DFT results

* orthorhombic Ga3PSb2 [Pmm2, No. 25]: DFT-r2SCAN V/N 25.7 Å3/atom
* Be2Si2P3As [C2]: DFT-r2SCAN computed energy band gap 1.29 eV
* monoclinic HfSe3 [P21/m, No. 11], uniaxial [010] strain of -1.5%: rVV10 frequency of the lowest Γ-point optical mode (negative values denote imaginary frequencies) 43.81 cm^-1
* rhombohedral CaLa2ZrO6 [R-3, No. 148]: DFT-r2SCAN V/N 14.9 Å3/atom
* tetragonal Si3MoRu2 [P4/mmm, No. 123]: DFT-PBEsol V/N 12.8 Å3/atom
* rhombohedral Pd5Pb [R32, No. 155]: PET-OMat-S (machine-learned potential) (remark: without LO-TO splitting) top zone-centre optical mode 179 cm^-1
* orthorhombic Pd6CuAu2Zn3 [Cmmm, No. 65]: DFT-PBEsol DOS near EF (about ±0.4 eV) 0.306 states/eV per atom, GH 50.72 GPa, modulus of elasticity (Hill average) 138.9 GPa, maximum zone-centre phonon frequency ω_max of the modelled cell 225.5 cm^-1, energy relative to the composition-weighted average of Pd2AuZn and Pd2CuZn in their P4/mmm forms 13.48 meV atom⁻¹, VRH Poisson's ratio 0.369
* In2GeBi2 [C2/m]: PET-OMat-S (machine-learned potential) frequency of the lowest Γ-point optical mode (negative values denote imaginary frequencies) 19.12 cm^-1